We ran r2SCAN+U on Pb5Ti5O14 in P1, no. 1 and found that its hydrostatic bulk modulus is 24.8 GPa.

When C18H6Ca3O12 in R-3 is calculated with r2SCAN+rVV10, the hydrostatic bulk modulus is 28.3 GPa.

We ran r²SCAN on AgBi5Nb4O18 in Cm, no. 8 and found that its hydrostatic bulk modulus is 66.5 GPa.

When Sr3FeGe2O9 in P-3m1 is calculated with r2SCAN+U, the hydrostatic bulk modulus is 162 GPa.

We ran r2SCAN+rVV10 on Ba3PS in P21/m, no. 11 and found that its hydrostatic bulk modulus is 22.4 GPa.

We ran r²SCAN on TiTaV2Ge2 in P4mm, no. 99 and found that its hydrostatic bulk modulus is 166 GPa.

We ran r²SCAN on Co2Ge3 in C2/c, no. 15 and found that its hydrostatic bulk modulus is 126 GPa.

When HoNi10Si2 in P4/nmm, no. 129 is calculated with r²SCAN, the hydrostatic bulk modulus is 186 GPa.